Computed values

r2SCAN meta-GGA run on polar Pca2₁ phase of ZrO2 with 9.38 cat.% Sc and 9.38 cat.% V, at zero stress, single quasirandom Zr26Sc3V3O64 supercell without domain walls, tensor axes: 1 long axis, 3 along P (P = 0 in fluorite) (remark: not checked against measurements) finished: piezoelectric coefficient e31 = -0.95 C/m2, piezoelectric coefficient e32 = -0.91 C/m2, piezoelectric coefficient e15 = -0.43 C/m2, piezoelectric coefficient e24 = 0.45 C/m2
r2SCAN+rVV10 run on gadolinium- and gallium-doped Pca2_1 ZrO2 with the two dopants on 6.25% and 6.25% of the cation sites respectively and 3.12% of the O sites vacant for charge compensation, at zero stress, single quasirandom Zr28Gd2Ga2O62 supercell without domain walls, tensor axes: 1 long axis, 3 along P (P = 0 in fluorite) (remark: not checked against measurements) finished: piezoelectric coefficient e31 = 0.57 C/m2, piezoelectric coefficient e32 = -3.76 C/m2, piezoelectric coefficient e15 = 0.24 C/m2, piezoelectric coefficient e24 = 0.94 C/m2
DFT-LDA run on aluminum- and scandium-doped Pca2_1 HfO2 with the two dopants on 6.25% and 6.25% of the cation sites respectively and 3.12% of the O sites vacant for charge compensation, at zero stress, single quasirandom Hf28Al2Sc2O62 supercell without domain walls, tensor axes: 1 long axis, 3 along P (P = 0 in fluorite) (remark: not checked against measurements; the polar phase is strongly distorted) finished: piezoelectric coefficient e31 = 0.34 C/m2, piezoelectric coefficient e32 = -1.11 C/m2, piezoelectric coefficient e15 = 0.07 C/m2, piezoelectric coefficient e24 = 1.23 C/m2
DFT (PBEsol) run on polar Pca2₁ phase of HfO2 with 18.8 cat.% Ti, at zero stress, single quasirandom Hf26Ti6O64 supercell without domain walls, tensor axes: 1 long axis, 3 along P (P = 0 in fluorite) (remark: not checked against measurements) finished: piezoelectric coefficient e31 = -3.42 C/m2, piezoelectric coefficient e32 = -2.30 C/m2, piezoelectric coefficient e15 = -0.79 C/m2, piezoelectric coefficient e24 = 0.76 C/m2
r2SCAN+rVV10 run on polar orthorhombic (Pca21) Hf0.5Zr0.5O2 with Sb on 12.5% of the cation sites and compensating vacancies on 3.12% of the O sites, stress-free, one quasi-random Hf14Zr14Sb4O62 cell, single domain, axis 1 the long one and 3 along the polarization as counted from fluorite (remark: not checked against measurements) finished: piezoelectric coefficient e31 = -2.06 C/m2, piezoelectric coefficient e32 = -1.77 C/m2, piezoelectric coefficient e15 = -0.74 C/m2, piezoelectric coefficient e24 = 0.73 C/m2
r2SCAN meta-GGA run on polar o-phase of Hf0.5Zr0.5O2 (space group Pca2_1) doped with Mo at 12.5% of cation sites and charge-balanced by vacancies on 6.25% of cation sites, at zero stress, single quasirandom Zr14Hf12Mo4O64 supercell without domain walls, tensor axes: 1 long axis, 3 along P (P = 0 in fluorite) (remark: not checked against measurements; the polar phase is strongly distorted) finished: piezoelectric coefficient e31 = -2.33 C/m2, piezoelectric coefficient e32 = -1.18 C/m2, piezoelectric coefficient e15 = -0.54 C/m2, piezoelectric coefficient e24 = 0.14 C/m2
HSE06 hybrid DFT run on yttrium- and titanium-doped Pca2_1 ZrO2 with the two dopants on 6.25% and 3.12% of the cation sites respectively and 1.56% of the O sites vacant for charge compensation, at zero stress, single quasirandom Zr29Y2TiO63 supercell without domain walls, tensor axes: 1 long axis, 3 along P (P = 0 in fluorite) (remark: not checked against measurements) finished: piezoelectric coefficient e31 = -4.08 C/m2, piezoelectric coefficient e32 = -3.13 C/m2, piezoelectric coefficient e15 = -0.44 C/m2, piezoelectric coefficient e24 = 0.48 C/m2
r2SCAN+rVV10 run on polar Pca2₁ phase of HfO2 with 18.8 cat.% Er and compensating vacancies on 4.69% of O sites, at zero stress, single quasirandom Hf26Er6O61 supercell without domain walls, tensor axes: 1 long axis, 3 along P (P = 0 in fluorite) (remark: not checked against measurements; the polar phase is strongly distorted) finished: piezoelectric coefficient e31 = 0.97 C/m2, piezoelectric coefficient e32 = 0.06 C/m2, piezoelectric coefficient e15 = 0.35 C/m2, piezoelectric coefficient e24 = 0.70 C/m2
DFT (PBEsol) run on polar orthorhombic (Pca21) ZrO2 with Si on 12.5% of the cation sites, with the dopants filling adjacent cation planes in turn, normal to the polar phase's a axis, stress-free, Zr28Si4O64 cell, single domain, axis 1 the long one and 3 along the polarization as counted from fluorite (remark: not checked against measurements) finished: piezoelectric coefficient e31 = -0.49 C/m2, piezoelectric coefficient e32 = -1.56 C/m2, piezoelectric coefficient e15 = -0.03 C/m2, piezoelectric coefficient e24 = 1.01 C/m2
r2SCAN meta-GGA run on wurtzite GaN with 12.5% Li and 25% Ti on the cation sublattice, zero stress, single Ga30Ti12Li6N48 SQS, monodomain state (remark: not checked against measurements) finished: piezoelectric coefficient e31 = -0.37 C/m2, piezoelectric coefficient e15 = -0.12 C/m2, effective e31 of a clamped film = -0.87 C/m2
HSE06 hybrid DFT run on polar Pca2₁ phase of ZrO2 with 12.5 cat.% Tm and compensating vacancies on 3.12% of O sites, at zero stress, single quasirandom Zr28Tm4O62 supercell without domain walls, tensor axes: 1 long axis, 3 along P (P = 0 in fluorite) (remark: not checked against measurements; the polar phase is strongly distorted) finished: piezoelectric coefficient e31 = 0.08 C/m2, piezoelectric coefficient e32 = -0.53 C/m2, piezoelectric coefficient e15 = 0.34 C/m2, piezoelectric coefficient e24 = 0.94 C/m2
DFT-LDA run on wurtzite-type GaN with lanthanum substituted on 33.3% of the cation sites, single-domain (0001) epitaxial film, +2% biaxial strain, alloy modeled by one Ga32La16N48 SQS (remark: not checked against measurements) finished: piezoelectric coefficient e31 = -0.92 C/m2, piezoelectric coefficient e15 = -0.64 C/m2, effective e31 of a clamped film = -1.67 C/m2